First-principles data

crystal & space group & functional & calculated energy gap [eV] & experiment \\
\hline
alpha-cristobalite SiO$_{2}$ & No. 92 & PBE0 & 8.18 & SiO2 (phase not stated): band gap 8.95 eV \\